Calculated properties

| Compound | Symmetry | Theory | Enthalpy of formation [eV per atom] |
|---|---|---|---|
| K2PbCl4 | Pbam | r2SCAN+rVV10 | -1.94 |
| Ga₂SbP | I4̄2d | r2SCAN+rVV10 | -0.32 |
| indium bismuth telluride InBi₂Te | P4/mmm | r2SCAN+rVV10 | -0.13 |
| strontium calcium oxide Sr₄CaO₅ | R3̄m | r2SCAN meta-GGA | -3.02 |
| CaS₃O₁₀ | P2₁/c | r2SCAN meta-GGA | -1.71 |
| BaCoTeO₆ | P312 | r2SCAN+U | -1.70 |
| scandium nitride Sc₂N | R3̄m | r2SCAN meta-GGA | -1.42 |
| Dy3P2 | P-3m1 | rev-vdW-DF2 | -1.31 |
| GaAl31N32 | P-43m | r2SCAN meta-GGA | -1.58 |
| bismuth indium titanium oxide Bi₇InTi₁₆O₄₄ | P1 | r2SCANh | -2.77 |
| bismuth gold scandium sulfide Bi₁₆AuSc₁₅S₄₈ | R3 | r2SCAN meta-GGA | -1.19 |
| intermetallic La₆Co₁₃Bi | I4/mcm | r2SCAN meta-GGA | -0.15 |